orthorhombic SrZn2GaSi in Imm2 was studied in DFT (r2SCAN), where its interband ε_2 at 0.5 eV equals 40, its interband ε_2 at 0.75 eV equals 19, its interband ε_2 at 1 eV equals 12, its interband ε_2 at 1.25 eV equals 13, its interband ε_2 at 1.5 eV equals 13 and its interband ε_2 at 2 eV equals 19.